First-principles data

MgZnC2N4 (space group P2/m) was studied in r2SCAN, where its volume per atom equals 10.7 Å3/atom. A neutral scandium vacancy (VSc) (14-fold site) in AgPd4Sc3 (space group R-3m, #166) (32-atom supercell, referenced to the pure elements) was studied in optB88-vdW (remark: doubtful: it includes the strain energy of another functional's geometry), where its E_f equals 2.63 eV. Within HSE06, a neutral Al-on-Si antisite in Mg3Al2Si3O12 (space group Ia-3d) (80-atom cell) is found to have a calculated largest Eg near the Fermi energy of 6.603 eV, a calculated HOMO-LUMO gap of 0.173 eV, a net spin magnetic moment per cell of 1 Bohr magnetons and a largest local spin magnetic moment μ_spin of 0.146 Bohr magnetons. In experiments on undoped Mg3Al2Si3O12 (pyrope, Ia-3d), the band gap is 8.7 eV (300 K, normal-incidence specular reflectance). A titanium substitutional on hafnium (TiHf) (14-fold site) in Hf4O (space group Pm-3m, #221) (1-in-32 replacement) was studied in optPBE-vdW (remark: doubtful: it includes the strain energy of another functional's geometry), where its substitution energy equals 0.09 eV. Within HSE06+D3(BJ), a tellurium substitutional on selenium (TeSe) in GaPSe4 (space group P-42c, #112) (1-in-32 replacement) is found to have a calculated largest Eg near the Fermi energy of 2.243 eV and a calculated HOMO-LUMO gap of 2.243 eV. The (001) face of InAg2 (space group Pnma, #62) (13.2 Å slab) was studied in rev-vdW-DF2, where its workfunction equals 4.35 eV. Within AM05, a neutral Sb-on-As antisite (site 2 of 3) in Ga6As5Sb (space group Pmm2) (24-atom cell, from the pure elements) (remark: doubtful: it includes the strain energy of another functional's geometry) is found to have an E_f of 0.59 eV. Within TM, Co6Zn2CdSi3 (space group Cmmm) is found to have a formation enthalpy of -0.38 eV/atom. A cadmium substitutional on mercury (CdHg) in SnHgCu2STe3 (space group Cm, #8) (1-in-4 replacement) was studied in PET-MAD-S 1.6 (machine-learned potential), where its substitution energy equals -0.82 eV. IrNbTaTi (space group F-43m, #216) was studied in LDA (remark: doubtful: it includes the strain energy of another functional's geometry), where its formation enthalpy equals -0.50 eV/atom. ordered K1.5Na0.5MoO4 (space group P-3m1, #164) was studied in r2SCANh, where its calculated largest Eg near the Fermi energy equals 6.014 eV and its calculated HOMO-LUMO gap equals 6.014 eV. Within r2SCAN+rVV10, a lead substitutional on bismuth (PbBi) (site 1 of 2) in RuBi2CaO6 (space group R3, #146) (1-in-6 replacement) is found to have an electronic DOS in a window of about ±0.4 eV centered on the Fermi energy of 0.234 states/eV per atom, a DOS spin polarization near EF of -98.46 %, a net spin magnetic moment per cell of 7 Bohr magnetons and a largest local spin magnetic moment μ_spin of 1.558 Bohr magnetons. Within r2SCAN, the (111) face of Rh3Pu (space group Pm-3m, #221) (9.1 Å slab) (remark: doubtful) is found to have a surface energy σ of 1.87 J/m². Within r2SCAN, the (001) face of InAu5Pd6 (space group Immm, #71) (12.5 Å slab) is found to have a surface energy σ of 1.32 J/m². Within HSE06, Cu2MnV6Ti6 (space group Fmmm, #69) is found to have an electronic DOS in a window of about ±0.4 eV centered on the Fermi energy of 0.861 states/eV per atom. Within PBEsol+SOC, NiPd3 (space group P6_3/mmc, #194) is found to have an electronic DOS in a window of about ±0.2 eV centered on the Fermi energy of 2.006 states/eV per atom, a largest local spin magnetic moment μ_spin of 0.889 Bohr magnetons and a largest magnitude of the atomic orbital moment μL of 0.103 Bohr magnetons. The (010) surface of V5Ni (space group Cmmm) (6.0 Å film) was studied in MEAM (force field), where its surface energy σ equals 2.24 J/m². Ga2Zn7Sc3 (space group C2/m, #12) was studied in MACE-MPA-0 (machine-learned potential) (remark: without LO-TO splitting), where its highest optical phonon frequency at Γ equals 220 cm^-1. The (10-10) face of Ni2BaGe (space group P6_3/mmc, #194) (10.7 Å slab) was studied in PBEsol (remark: doubtful), where its electronic DOS in a window of about ±0.2 eV centered on the Fermi energy equals 0.736 states/eV per atom. Within HSE06, a neutral indium antisite on the antimony site (InSb) (next to 1 Al and 3 In) in AlIn6As5Sb2 (space group P1, #1) (28-atom supercell, referenced to the pure elements) (remark: doubtful: it includes the strain energy of another functional's geometry) is found to have an E_f of 2.04 eV. The (010) surface of Cs2PbBrI3 (space group Immm) (9.3 Å film) was studied in MACE-MPA-0 (machine-learned potential), where its surface energy σ equals 0.10 J/m². Within r2SCAN+SOC, the (100) face of UBN (space group Cmcm, #63) (7.1 Å slab) is found to have an electronic DOS in a window of about ±0.2 eV centered on the Fermi energy of 1.675 states/eV per atom. Within r2SCAN+D3(BJ), ReW3MoS9Te (space group Cm, #8) is found to have an average distance between Mo and its 4 nearest neighbours of 2.403 angstrom and an average distance between W and its 4 nearest neighbours of 2.405 angstrom. Within PBEsol, a gold substitutional on copper (AuCu) in CuIr7 (space group Fm-3m, #225) (1-in-4 replacement) is found to have a substitution energy of 0.97 eV. Within r2SCAN, a neutral oxygen vacancy (VO) (6-fold site) in cesium metazirconate (space group Cmcm, #63) (36-site supercell) is found to have a calculated largest Eg near the Fermi energy of 3.299 eV and a calculated HOMO-LUMO gap of 1.211 eV. Within PET-OMat-S (machine-learned potential), a neutral yttrium vacancy (VY) in Al3CuNiPdY3 (space group P3, #143) (27-atom supercell, referenced to the pure elements) is found to have an E_f of 3.12 eV. Within r2SCAN, Ge substituting for Ga in Sc6Ga2N (space group Fm-3m) (1 in 8) is found to have an electronic DOS in a window of about ±0.4 eV centered on the Fermi energy of 0.879 states/eV per atom. Within HSE06, the (10-10) face of GaLa6Sb2 (space group P-62m, #189) (22.1 Å slab) is found to have a calculated band gap Eg of 0.00 eV. A neutral tantalum antisite on the niobium site (TaNb) in ordered Ta0.5Nb0.5As (space group Imm2, #44) (-2.4% equibiaxial strain parallel to (001) ({001} of the underlying tetragonal lattice), 36-atom simulation cell, pure elements as reservoirs) was studied in optB86b-vdW (remark: doubtful: it includes the strain energy of another functional's geometry), where its E_f equals 0.31 eV. Within PET-OMat-S+D3(BJ) (machine-learned potential), ordered Mg0.25Cd0.75TiN2 (space group P1, #1) (remark: doubtful: the cell and its end members may not have kept one structure) is found to have an energy relative to the composition-weighted average of CdTiN2 and MgTiN2 in their Pna21 forms of 17.61 meV atom⁻¹. The (101) face of K2SCl4Br2 (space group I4/m, #87) (5.7 Å slab) was studied in PBEsol+D3(BJ), where its electron affinity χ equals 4.15 eV. Within HSE06, CdZnBaCs2S4 (space group Cm, #8) is found to have a calculated band gap Eg of 3.02 eV.